Computed values

According to DFT (r2SCAN), SnP3O9 (P312) has a frequency of the strongest IR mode of 1011 cm-1, an IR intensity of the most intense mode of 2871 km/mol, a total IR intensity of 10442 km/mol and a maximum polar-mode LO frequency ωLO of 1352 cm-1.
According to r2SCAN+U and HSE06, MnFe(BO3)2 (P-1) has a frequency of the strongest IR mode of 1253 cm-1, an IR intensity of the most intense mode of 3103 km/mol, a total IR intensity of 10744 km/mol and a maximum polar-mode LO frequency ωLO of 1409 cm-1.
According to DFT (r2SCAN), KNa2AuO2 (Pnnm) has a frequency of the strongest IR mode of 546 cm-1, an IR intensity of the most intense mode of 537 km/mol, a total IR intensity of 1670 km/mol and a maximum polar-mode LO frequency ωLO of 637 cm-1.
According to DFT (r2SCAN), Sr3AgBiO6 (R-3c) has a frequency of the strongest IR mode of 266 cm-1, an IR intensity of the most intense mode of 1419 km/mol, a total IR intensity of 6374 km/mol and a maximum polar-mode LO frequency ωLO of 573 cm-1.
At the r2SCAN and HSE06 level, EuAl3(BO3)4 (C2) shows a frequency of the strongest IR mode of 1233 cm-1, an IR intensity of the most intense mode of 2584 km/mol, a total IR intensity of 18484 km/mol and a maximum polar-mode LO frequency ωLO of 1485 cm-1.
According to r2SCAN+rVV10 and r2SCAN, BaLaAuTeSe2 (Cmcm) has a frequency of the strongest IR mode of 124 cm-1, an IR intensity of the most intense mode of 316 km/mol, a total IR intensity of 1141 km/mol and a maximum polar-mode LO frequency ωLO of 181 cm-1.
At the r2SCAN+U and HSE06 level, BaCo(CO3)F2 (P63) shows a frequency of the strongest IR mode of 1459 cm-1, an IR intensity of the most intense mode of 2901 km/mol, a total IR intensity of 4269 km/mol and a maximum polar-mode LO frequency ωLO of 1545 cm-1.
According to r2SCAN+rVV10 and r2SCAN, Al2SbAs (P-4m2) has a frequency of the strongest IR mode of 335 cm-1, an IR intensity of the most intense mode of 755 km/mol, a total IR intensity of 1169 km/mol and a maximum polar-mode LO frequency ωLO of 365 cm-1.
At the r2SCAN+U and HSE06 level, Cs2Fe2P3O8F7 (Aea2) shows a frequency of the strongest IR mode of 1136 cm-1, an IR intensity of the most intense mode of 2325 km/mol, a total IR intensity of 12557 km/mol and a maximum polar-mode LO frequency ωLO of 1314 cm-1.
At the DFT (r2SCAN) level, In2SiO5 (Pnnm) shows a frequency of the strongest IR mode of 867 cm-1, an IR intensity of the most intense mode of 1036 km/mol, a total IR intensity of 5448 km/mol and a maximum polar-mode LO frequency ωLO of 970 cm-1.
According to r2SCAN+rVV10 and r2SCAN, InAlS3 (Cmc21) has a frequency of the strongest IR mode of 305 cm-1, an IR intensity of the most intense mode of 848 km/mol, a total IR intensity of 2453 km/mol and a maximum polar-mode LO frequency ωLO of 426 cm-1.
According to r2SCAN and HSE06, Ba2YOsO6 (Fm-3m) has a frequency of the strongest IR mode of 560 cm-1, an IR intensity of the most intense mode of 6209 km/mol, a total IR intensity of 11552 km/mol and a maximum polar-mode LO frequency ωLO of 724 cm-1.
At the DFT (r2SCAN) level, Ag2BeGeO4 (I-4) shows a frequency of the strongest IR mode of 763 cm-1, an IR intensity of the most intense mode of 1617 km/mol, a total IR intensity of 5118 km/mol and a maximum polar-mode LO frequency ωLO of 849 cm-1.
At the DFT (r2SCAN) level, Mg3SeS2 (Immm) shows a frequency of the strongest IR mode of 230 cm-1, an IR intensity of the most intense mode of 970 km/mol, a total IR intensity of 3218 km/mol and a maximum polar-mode LO frequency ωLO of 384 cm-1.
According to DFT (r2SCAN), MgZnPdO4 (Imma) has a frequency of the strongest IR mode of 526 cm-1, an IR intensity of the most intense mode of 1256 km/mol, a total IR intensity of 3588 km/mol and a maximum polar-mode LO frequency ωLO of 687 cm-1.
According to r2SCAN+U and HSE06, La2CoPtO6 (P21/c) has a frequency of the strongest IR mode of 538 cm-1, an IR intensity of the most intense mode of 1077 km/mol, a total IR intensity of 7323 km/mol and a maximum polar-mode LO frequency ωLO of 647 cm-1.